DFT results

amorphous-phase SiO₂, one CH4 molecule, deepest energy well in a single cell, centered 3.24 Å from the closest atom of the undisturbed matrix, with a closest contact of 2.65 Å between H and O; r²SCAN+rVV10 (remark: not checked against measurements; a learned potential made the glass); solution energy E_sol (gas-phase reference, negative = bound): -0.34 eV; zero-point correction to the dissolution energy: 0.04 eV
cobalt disilicide (CoSi₂) in Fm3̄m, point defect Li_Co, chemical-potential range limited by precipitation of the pure elements or by vacancies forming spontaneously, without other compounds as competing phases; RPBE on r²SCAN geometries (remark: not checked against measurements); solution energy of Li under Co-rich conditions, relative to bulk Li: 2.29 eV; solution energy of Li under Si-rich conditions, relative to bulk Li: 1.05 eV
excess Mo atom in non-crystalline Nb₂O₅, charge q = +6, EF − E_VBM = Eg/2, mean of the per-cell minimum-energy sites; DD-PBE0 on r²SCAN geometries (remark: not checked against measurements; a learned potential made the glass); solution energy (atomic Mo reference): -11.27 eV
amorphous-phase TiO₂, one Ne atom, deepest energy well in a single cell, centered 2.33 Å from the closest atom of the undisturbed matrix, with a closest contact of 2.44 Å between Ne and O; r²SCAN+rVV10 (remark: not checked against measurements; a learned potential made the glass); solution energy E_sol (gas-phase reference, negative = bound): 0.17 eV; zero-point correction to the dissolution energy: 0.03 eV
hydrogenated amorphous silicon carbonitride (a-SiCN:H, 21 at.% H, Si₄₆N₃₂C₂₆H₂₈ cell), one CO2 molecule, deepest energy well in a single cell, centered 2.44 Å from the closest atom of the undisturbed matrix, with a closest contact of 2.52 Å between C and H; PBE0-D3(BJ) on r²SCAN+rVV10 geometries (remark: not checked against measurements; the glass is a bond-switching model; for the intact gas, which may also react with the glass); solution energy E_sol (gas-phase reference, negative = bound): -0.41 eV
TiN in Fm-3m, interstitial Si; optB86b-vdW on r²SCAN geometries (remark: not checked against measurements); solution energy of Si relative to bulk Si: 8.02 eV
organosilica glass (SiCOH) with Si:CH3 = 3:2 (model composition Si₂₇C₁₈O₄₅H₅₄), one HCl molecule, deepest energy well in a single cell, centered 2.92 Å from the closest atom of the undisturbed matrix, with a closest contact of 1.91 Å between H and O; r²SCAN+rVV10 (remark: not checked against measurements; the glass is a bond-switching model); solution energy E_sol (gas-phase reference, negative = bound): -0.41 eV; zero-point correction to the dissolution energy: 0.05 eV
amorphous SiO2 with one OH group to six Si (modelled as Si36O75H6), one He atom, at one cell's lowest site, centred 3.2 Å from the nearest atom of the undisturbed glass, closest contacts He to O 3.20 Å and He to O 3.35 Å; r²SCAN on r²SCAN+rVV10 geometries (remark: not checked against measurements; the glass is a bond-switching model); solution energy E_sol (gas-phase reference, negative = bound): -0.01 eV
Ni₂Al₃ in P3̄m1, V_Ni–C complex, C uptake from CH₄ with H₂ evolution, at a site bordered by 4 Al, counting the cost of creating the vacancy by moving one Ni to its elemental phase; r²SCAN+rVV10 on rescaled r²SCAN geometries (remark: not checked against measurements); heat of solution without zero-point correction: 5.15 eV; solution energy with zero-point vibrational energy (ZPVE) evaluated at the r2SCAN level: 4.55 eV
an extra Ir atom in amorphous Al2O3, charge -1, Fermi level at mid-gap, mean over cells' lowest sites; r2SCAN meta-GGA (remark: not checked against measurements; a learned potential made the glass); solution energy referenced to bulk Ir: 4.68 eV; solution energy (atomic Ir reference): -2.42 eV
TiAl3 in I4/mmm, Ni on Ti's site; PBEsol on r²SCAN geometries (remark: not checked against measurements); E_sol(Ni), μ_Ni = E_bulk(Ni), μ_Ti = E_bulk(Ti): 1.26 eV
amorphous Si₂₈B₆P₄O₇₅ (BPSG, 3 B : 2 P : 14 Si), one NO molecule, most stable site in a single supercell, center 3 Å from the nearest unperturbed host atom, shortest guest–host distance d(O–O) = 2.86 Å; r²SCAN on r²SCAN+rVV10 geometries (remark: not checked against measurements; the glass is a bond-switching model; the search can miss sites where the gas takes an electron or reacts); solution energy E_sol (gas-phase reference, negative = bound): -0.15 eV
amorphous-phase ZrO₂, one He atom, deepest energy well in a single cell, centered 2.43 Å from the closest atom of the undisturbed matrix, with a closest contact of 2.48 Å between He and Zr; rev-vdW-DF2 on r²SCAN+rVV10 geometries (remark: not checked against measurements; a learned potential made the glass); solution energy E_sol (gas-phase reference, negative = bound): 0.23 eV
Ru interstitial in hydrogenated amorphous silicon carbonitride (a-SiCN:H, 39 at.% H), net charge 0, mean of per-cell minimum-energy sites; r2SCAN meta-GGA (remark: not checked against measurements; the glass is a bond-switching model; the glass settled further in some cells); solution energy referenced to bulk Ru: 2.16 eV; solution energy (atomic Ru reference): -4.12 eV
excess Co atom in non-crystalline Al₂O₃, charge q = +3, EF − E_VBM = Eg/2, mean of the per-cell minimum-energy sites; r2SCAN meta-GGA (remark: not checked against measurements; a learned potential made the glass; an electronic state is unsure); solution energy referenced to bulk Co: 3.61 eV; solution energy (atomic Co reference): -1.01 eV
amorphous SiOCN with 11% H (modelled as Si40O40N18C10H14), one CO molecule, at one cell's lowest site, centred 3.05 Å from the nearest atom of the undisturbed glass, closest contact C to H 2.34 Å; r²SCAN on r²SCAN+rVV10 geometries (remark: not checked against measurements; the glass is a bond-switching model; for the intact gas, which may also react with the glass); solution energy E_sol (gas-phase reference, negative = bound): -0.15 eV
NiSi in Pnma, Cu on Ni's site; optB86b-vdW on r²SCAN geometries (remark: not checked against measurements); E_sol(Cu), μ_Cu = E_bulk(Cu), μ_Ni = E_bulk(Ni): 1.34 eV
Ti2CN in I41/amd, Si on C's site, an ordered alloy; optB86b-vdW on r²SCAN geometries (remark: not checked against measurements); solution energy of Si relative to bulk Si and diamond: 4.33 eV
molybdenum disilicide (MoSi₂) in I4/mmm, point defect Al_Mo, chemical-potential range limited by precipitation of the pure elements or by vacancies forming spontaneously, without other compounds as competing phases; optB86b-vdW on r²SCAN geometries (remark: not checked against measurements; may not be converged with the cell's size); solution energy of Al under Mo-rich conditions, relative to bulk Al: 3.46 eV; solution energy of Al under Si-rich conditions, relative to bulk Al: 2.08 eV
an extra Cu atom in amorphous SiO2 of low density, charge +2, Fermi level at mid-gap, mean over cells' lowest sites; r²SCAN+rVV10 on r²SCAN geometries (remark: not checked against measurements; the glass is a bond-switching model); solution energy referenced to bulk Cu: 5.20 eV; solution energy (atomic Cu reference): 1.07 eV
hafnium (Hf) in P6₃/mmc, point defect Co_Hf; RPBE on r²SCAN geometries (remark: not checked against measurements); solution energy of Co relative to bulk Co: 0.80 eV
excess Ir atom in non-crystalline ZrB₂, relaxed from the largest voids, site-averaged; r2SCAN meta-GGA (remark: not checked against measurements; a learned potential made the glass); solution energy referenced to bulk Ir: -0.83 eV
Cu interstitial in hydrogenated amorphous silicon carbonitride (a-SiCN:H, 39 at.% H), charge q = -1, EF − E_VBM = Eg/2, mean of the per-cell minimum-energy sites; r²SCAN+rVV10 on r²SCAN geometries (remark: not checked against measurements; the glass is a bond-switching model); solution energy referenced to bulk Cu: 1.75 eV; solution energy (atomic Cu reference): -2.38 eV
amorphous SiC:H dielectric whose H atomic fraction is 42% (represented by Si₄₀C₄₄H₆₀), one Ar atom, deepest energy well in a single cell, centered 2.46 Å from the closest atom of the undisturbed matrix, with a closest contact of 2.56 Å between Ar and H; r²SCAN on r²SCAN+rVV10 geometries (remark: not checked against measurements; the glass is a bond-switching model); solution energy E_sol (gas-phase reference, negative = bound): 0.09 eV